Q: What does DFT-r2SCAN give for CrH [P6₃/mmc, #194]?
A: The highest magnetic moment on any atom is 2.34 μ_B, the saturation magnetization is 0.00 T, the absolute spin polarisation at the Fermi level is 0.0 % and the energy by which FM order is favored over the best competing order is -186 meV per magnetic atom.

Q: What does DFT-r2SCAN give for Rb₂Cr₃S₄ [Cm, #8] (remark: the magnetic order is undecided)?
A: The highest magnetic moment on any atom is 3.17 μ_B, the saturation magnetization is 0.00 T and the energy by which FM order is favored over the best competing order is -202 meV per magnetic atom.

Q: What does DFT-r2SCAN give for K₃FeS₃ [C2/m, #12]?
A: The highest magnetic moment on any atom is 3.52 μ_B, the saturation magnetization is 0.00 T and the energy by which FM order is favored over the best competing order is -160 meV per magnetic atom.

Task: estimate the DFT-r2SCAN result for CeFe₂P₂ [I4/mmm, #139].
Answer: highest magnetic moment on any atom 0.89 μ_B, saturation magnetization 0.05 T, absolute spin polarisation at the Fermi level 10 % and energy by which FM order is favored over the best competing order -1 meV per magnetic atom

Task: estimate the DFT-r2SCAN result for Mn2AsP [Pmmn].
Answer: highest magnetic moment on any atom 3.42 μ_B, saturation magnetization 0.00 T, absolute spin polarisation at the Fermi level 0.0 % and energy by which FM order is favored over the best competing order -11 meV per magnetic atom

Task: estimate the DFT-PBE result for ordered Zr₀.₅Ti₀.₅Co [Fm3̄m, #225].
Answer: highest magnetic moment on any atom 1.03 μ_B, saturation magnetization 0.35 T, absolute spin polarisation at the Fermi level 50 % and energy by which FM order is favored over the best competing order 22 meV per magnetic atom

Task: estimate the DFT-r2SCAN result for MnIr3Ga2 [P4/mmm].
Answer: highest magnetic moment on any atom 3.91 μ_B, saturation magnetization 0.00 T, absolute spin polarisation at the Fermi level 0.0 % and energy by which FM order is favored over the best competing order -23 meV per magnetic atom

Q: What does r2SCAN+U give for KFe₂OF₅ [Immm, #71]?
A: The highest magnetic moment on any atom is 3.82 μ_B, the saturation magnetization is 0.00 T and the energy by which FM order is favored over the best competing order is -241 meV per magnetic atom.

Q: What does r2SCAN+U give for CuMn₂F₆ [Cmc2₁, #36]?
A: The highest magnetic moment on any atom is 4.15 μ_B, the saturation magnetization is 0.91 T and the energy by which FM order is favored over the best competing order is 11.2 meV per magnetic atom.

Task: estimate the DFT-r2SCAN result for NaNiMn₂O₆ [Cmcm, #63].
Answer: highest magnetic moment on any atom 2.47 μ_B and saturation magnetization 0.00 T

Q: What does r2SCAN+rVV10 give for PdBrF [Pmmn, #59]?
A: The highest magnetic moment on any atom is 1.16 μ_B, the saturation magnetization is 0.00 T and the energy by which FM order is favored over the best competing order is -63 meV per magnetic atom.

Task: estimate the r2SCAN+U+rVV10 result for Tl₃Fe₂Br₂Cl₇ [C2/m, #12].
Answer: highest magnetic moment on any atom 3.93 μ_B, saturation magnetization 0.00 T and energy by which FM order is favored over the best competing order -73.6 meV per magnetic atom

Task: estimate the DFT-r2SCAN result for Co₂Ga₂S₅ [C2, #5].
Answer: highest magnetic moment on any atom 2.24 μ_B, saturation magnetization 0.00 T and energy by which FM order is favored over the best competing order -100 meV per magnetic atom

Q: What does DFT-r2SCAN give for Li₂Fe₂OSe₃ [Pc, #7]?
A: The highest magnetic moment on any atom is 3.28 μ_B, the saturation magnetization is 0.00 T and the energy by which FM order is favored over the best competing order is -423 meV per magnetic atom.

Task: estimate the r2SCAN+U result for Ac2NiCoO6 [I4/m].
Answer: highest magnetic moment on any atom 2.77 μ_B and saturation magnetization 0.48 T

Q: What does DFT-r2SCAN give for RbMnOF [Cc]?
A: The highest magnetic moment on any atom is 3.75 μ_B, the saturation magnetization is 0.00 T and the energy by which FM order is favored over the best competing order is -109 meV per magnetic atom.

Q: What does r2SCAN+U give for NiUO4 [I-4m2]?
A: The highest magnetic moment on any atom is 1.66 μ_B, the saturation magnetization is 0.00 T and the energy by which FM order is favored over the best competing order is -32 meV per magnetic atom.

Task: estimate the DFT-PBEsol result for Ti₂Fe₃BiSb [Fd3̄m, #227].
Answer: highest magnetic moment on any atom 0.99 μ_B, saturation magnetization 0.00 T, absolute spin polarisation at the Fermi level 0.0 % and energy by which FM order is favored over the best competing order -13 meV per magnetic atom

Task: estimate the DFT-r2SCAN result for LuFe₃Co₂ [P6/mmm, #191].
Answer: highest magnetic moment on any atom 2.80 μ_B, saturation magnetization 1.46 T, absolute spin polarisation at the Fermi level 40 % and energy by which FM order is favored over the best competing order 218 meV per magnetic atom

Task: estimate the DFT-r2SCAN result for LaScGe₃ [P6₃/mmc, #194].
Answer: highest magnetic moment on any atom 0.16 μ_B, saturation magnetization 0.04 T, absolute spin polarisation at the Fermi level 18 % and energy by which FM order is favored over the best competing order 9 meV per magnetic atom

Q: What does DFT-r2SCAN give for Hf₂ZrFe₅ [R3̄m, #166]?
A: The highest magnetic moment on any atom is 2.57 μ_B, the saturation magnetization is 0.88 T, the absolute spin polarisation at the Fermi level is 5 % and the energy by which FM order is favored over the best competing order is 210 meV per magnetic atom.

Task: estimate the DFT-r2SCAN result for LiCaCuF₆ [P3̄1c, #163] (remark: the magnetic order is undecided).
Answer: highest magnetic moment on any atom 1.23 μ_B, saturation magnetization 0.22 T and energy by which FM order is favored over the best competing order 0.0 meV per magnetic atom

Q: What does DFT-r2SCAN give for RbIrF₇ [R3, #146]?
A: The highest magnetic moment on any atom is 1.10 μ_B, the saturation magnetization is 0.23 T and the energy by which FM order is favored over the best competing order is 1 meV per magnetic atom.

Q: What does DFT-r2SCAN give for YCd [Cmcm, #63]?
A: The highest magnetic moment on any atom is 0.17 μ_B, the saturation magnetization is 0.08 T, the absolute spin polarisation at the Fermi level is 35 % and the energy by which FM order is favored over the best competing order is 18 meV per magnetic atom.